First-principles data

| Compound | Symmetry | Method | Remark | Enthalpy of formation [eV/atom] | experiment |
|---|---|---|---|---|---|
| MnNi₂S₆ | C2/m | r2SCAN meta-GGA | doubtful: it includes the strain energy of another functional's geometry | -0.5 | - |
| Ba4S3O | P-43m | AM05 | - | -2.1 | - |
| BaPdTe | I4₁md | r²SCAN+SOC | doubtful: it includes the strain energy of another functional's geometry | -1.3 | - |
| GaSi₂Y₂ | Immm | HSE06 hybrid DFT | doubtful: it includes the strain energy of another functional's geometry | -0.8 | - |
| AgCa₂ | I4/mcm | PET-OMAD-S (machine-learned potential) | - | -0.2 | - |
| In₄Pd₅Zr | P4/mmm | HSE06 hybrid DFT | doubtful: it includes the strain energy of another functional's geometry | -0.7 | - |
| Co₂Cu₃Ni₂ | R3m | r2SCAN meta-GGA | - | 0.0 | - |
| HgMgS₄Zn₂ | Cm | SevenNet-l3i5 (machine-learned potential) | - | -0.8 | - |
| As₃In₈Sb₅ | Cm | DFT (PBEsol) | - | -0.1 | - |
| VCrRuGa | F-43m | WC | doubtful: it includes the strain energy of another functional's geometry | -0.2 | - |
| CaCdMg₂Se₄ | I4/mmm | DFT-LDA | - | -1.2 | - |
| AlAsGa₃P₃ | Pmm2 | r2SCAN meta-GGA | - | -0.5 | - |
| Ag₂As₆SiSn₃ | P1 | SG4 | doubtful: it includes the strain energy of another functional's geometry | 0.0 | - |
| Ag₂Al₆As₃PTe₄ | Fmm2 | PET-OMat-S (machine-learned potential) | - | -0.4 | - |
| Sc2In2GaN5 | C2/m | BLYP | doubtful: it includes the strain energy of another functional's geometry | -0.7 | - |
| CGe₂Si | Pmn2₁ | BEEF-vdW | - | 0.3 | - |
| La₂Pd₂RhSn₃Y | Amm2 | r2SCAN meta-GGA | - | -1.0 | - |
| AlGa4N3As2 | P1 | PET-OMat-S+D3(BJ) (machine-learned potential) | - | -0.4 | - |
| Cd₇PbS₈ | Amm2 | DFT (PBEsol) | - | -0.6 | - |
| Ca₂GeO₆Ti | I4/m | HSE06 hybrid DFT | - | -2.8 | - |
| AsS₅Sc₆ | C2/m | mBEEF | doubtful: it includes the strain energy of another functional's geometry | -1.9 | - |
| NbTaW₂ | Fm3̄m | r2SCAN meta-GGA | - | -0.1 | - |
| Cd₂STe₄Zn₃ | R3m | DFT-LDA | doubtful: it includes the strain energy of another functional's geometry | -0.4 | - |
| MgMoN₂ | P6₃/mmc | DFT-LDA | doubtful: it includes the strain energy of another functional's geometry | -1.3 | - |
| monoclinic As₂Zn | - | r2SCAN meta-GGA | - | -0.2 | formation enthalpy = -10 kcal/mol (298 K) |
| Ag₆P₂STe₇ | Pm | DFT (PBEsol) | - | 0.1 | - |
| Al₂AsGa₅N₅P | Cm | DFT (PBEsol) | - | -0.5 | - |
| Pt₂ScY | Fm3̄m | r²SCAN-L | doubtful: it includes the strain energy of another functional's geometry | -1.2 | - |
| NiSn | P6₃/mmc | DFT (PBEsol) | - | -0.3 | NiSn (phase not stated): formation enthalpy = -62.7 kJ/mol (298 K) |
| NaPSe₃ | C2/m | HSE06 hybrid DFT | - | -0.5 | - |
| HfS₂TaTe₂ | P3m1 | r2SCAN meta-GGA | doubtful: it includes the strain energy of another functional's geometry | -1.0 | - |
| Al₂GeMn | Cmcm | r²SCAN-L | doubtful: it includes the strain energy of another functional's geometry | -0.2 | - |